Computed values

Compound, Symmetry, Case, Method, Remark, Result
Ca₂P₂Se₆, R3̄, 600 K, r²SCAN+rVV10, -, frequency below which heat is carried (50%) 36 cm-1; frequency below which heat is carried (90%) 98 cm-1
FeGa₂Se₄, P4̄2m, -, r²SCAN and PBEsol+U, -, electronic permittivity 8.06; ionic permittivity 2.61; refractive index 2.84; birefringence 0.000; reflectance below the gap 0.230; electronic polarisability 28.4 Å³ per formula unit
Ta₂O₅, Cmcm, -, DFT-r2SCAN, -, mean phonon frequency (Ta) 183 cm-1; mean phonon frequency (O) 469 cm-1
Ba4Bi2O, I4/mmm, -, r²SCAN+rVV10, has imaginary modes, most imaginary phonon frequency -79 cm-1; highest phonon frequency 347 cm-1; highest longitudinal phonon frequency at gamma 244 cm-1
ordered Na₀.₅Li₀.₅NbO₂, P3̄m1, 300 K, DFT-r2SCAN, -, median speed (heat carriers along the best direction) 3.5 km/s; median lifetime (heat carriers along the best direction) 5.4 ps
ordered MoTe₁.₅Se₀.₅, P6̄m2, 300 K, r²SCAN+rVV10, -, median free path (heat carriers) 100 nm; median speed (heat carriers) 2.4 km/s; median lifetime (heat carriers) 39 ps
LaTiNbO₆, C2, O 1s photoelectron line, DFT-HSE06, -, binding energy from the valence band top 526.13 eV
RbDyO2, R-3m, at 600 K, DFT-r2SCAN, -, cubic forces at classical thermal displacements percent of harmonic 26; four phonon percent of heat carrying phonons scattering 21; tunnelling percent of conductivity 7
LaTi3O7, P21/m, -, r²SCAN+U, -, highest phonon frequency 821 cm-1; highest longitudinal phonon frequency at gamma 802 cm-1; mean phonon frequency 357 cm-1; Debye temperature of the mean phonon frequency 686 K; widest phonon gap 0 cm-1; zero point energy 66.5 meV/atom
SO₃, P2₁/c, valence-band holes, PBEsol on HSE06 bands, "At their thermal speed the carriers would travel less than 0.5 nm between collisions, so transport in bands, which the calculation assumes, doesn't hold", density of states mass of all valleys at 300 K 4.5 m_e; effective density of states at 300 K 24 ×10¹⁹ per cm³; modelled Seebeck coefficient at 1e18 per cm3 at 300 K 630 μV/K; modelled highest power factor at 300 K 2.4 μW/(cm K²); electronic permittivity 2.40; static permittivity 5.2
ordered SnTe₀.₂Se₀.₈, C2/m, -, HSE06 with spin–orbit coupling, -, undoped conductivity over relaxation time (300 K) 0.31 ×10¹⁸ per Ω m s; undoped conductivity over relaxation time (600 K) 3.0 ×10¹⁸ per Ω m s; undoped conductivity over relaxation time (900 K) 8.0 ×10¹⁸ per Ω m s
ZnAlON, Pmc2₁, -, DFT-r2SCAN, -, strongest infrared line 547 cm-1; strongest infrared line's intensity 688 km/mol; total infrared intensity 2986 km/mol; highest polar longitudinal frequency 904 cm-1
Ba₃Mn₂IrO₉, R3̄m, -, r²SCAN+U, -, mean phonon frequency 311 cm-1; Debye temperature of the mean phonon frequency 596 K; widest phonon gap 0 cm-1; zero point energy 57.8 meV/atom; isochoric specific heat at 298 K 0.352 J/(g K)
ZrTi₂Ni₉, R3̄m, -, DFT-r2SCAN, -, mean linear thermal expansion (1000 K) 10.9 ppm/K; mean linear thermal expansion (1300 K) 11.1 ppm/K
defect spinel Zn₂Ti₃O₈, -, -, DFT-r2SCAN, -, mean longitudinal polar phonon 76 meV
SrMgCr(PO4)2, P-1, -, r²SCAN+U, -, mean on site force constant (Sr) 106 N/m; mean on site force constant (Mg) 130 N/m; mean on site force constant (Cr) 245 N/m; mean on site force constant (P) 1000 N/m; mean on site force constant (O) 334 N/m
CuFe₂Rh₃S₈, R3m, 300 K, DFT-r2SCAN, -, cubic forces at classical thermal displacements percent of harmonic 17; four phonon percent of heat carrying phonons scattering 5; tunnelling percent of conductivity 1
Rb₂S₃, Cmc2₁, valence-band holes, HSE06 with spin–orbit coupling, -, Seebeck coefficient at 900 K (doping 1e+18 per cm³) 780 μV/K; Seebeck coefficient at 900 K (doping 1e+19 per cm³) 581 μV/K; Seebeck coefficient at 900 K (doping 1e+20 per cm³) 382 μV/K; Seebeck coefficient at 900 K (doping 1e+21 per cm³) 182 μV/K
NaScCl₄, Pbcn, CB electrons, HSE06 with spin–orbit coupling, "The electrons are so heavy that they may hop rather than move in bands, which the calculation assumes", Seebeck coefficient at 900 K (doping 1e+18 per cm³) -824 μV/K; Seebeck coefficient at 900 K (doping 1e+19 per cm³) -626 μV/K; Seebeck coefficient at 900 K (doping 1e+20 per cm³) -427 μV/K; Seebeck coefficient at 900 K (doping 1e+21 per cm³) -227 μV/K
InGeIrO₆, P3̄1c, 300 K, DFT-r2SCAN, -, cubic forces at classical thermal displacements percent of harmonic 13; four phonon percent of heat carrying phonons scattering 3; tunnelling percent of conductivity 2
A15 Nb₃Te, -, -, DFT-r2SCAN, -, phonon energy below which half of the resistivity at 77 K lies 18 meV
ZrB, R3̄m, -, DFT-r2SCAN, -, highest phonon energy 94 meV
MgGeN₂, I4̄2d, CB electrons, r²SCAN with spin–orbit coupling, -, Seebeck coefficient at 600 K (doping 1e+18 per cm³) -407 μV/K; Seebeck coefficient at 600 K (doping 1e+19 per cm³) -217 μV/K; Seebeck coefficient at 600 K (doping 1e+20 per cm³) -73 μV/K
Th2B2C3, Pnnm, -, DFT-r2SCAN, -, volume 13.7 Å³ per atom